Simulation summary

| Compound | Case | Functional | Remark | Quadrupole coupling C_Q of ¹⁷O [MHz] |
|---|---|---|---|---|
| amorphous InGaZnO4 | O atom (bonded to 2 Ga and 1 Zn; 3.81 Å from the defect) at an O vacancy (charge 0; the missing O was bonded to 1 In and 3 Zn; nearest metals Zn at 1.6 Å, Zn at 1.8 Å, In at 1.9 Å, Zn at 2.5 Å and Ga at 3.3 Å) | LAK on r2SCAN geometries | such values missed their lab check; a learned potential made the glass | 4.84 |